Computed values

CdPd₅ (C2/m) by r2SCAN → density 11.45 g/cm³, energy above competing phases 27 meV/atom, cohesive energy 3.77 eV/atom, states at Fermi level 1.07 per eV per atom
Ga₇TlBr₈Cl₈ (P1) by rev-vdW-DF2 → density 3.70 g/cm³, energy above competing phases 86 meV/atom
W₉C₁₀ (P6̄), spin-unpolarized by r2SCAN → density 15.07 g/cm³, cohesive energy 7.85 eV/atom, states at Fermi level 0.199 per eV per atom
SnNa₂Se₃ (Cmc2₁) by r2SCAN+rVV10 → density 3.65 g/cm³, energy above competing phases 57 meV/atom, cohesive energy 3.20 eV/atom; vs lab value: SnNa2Se3 (orthorhombic): density = 3.86 g/cm³ (single crystal, calculated from X-ray cell)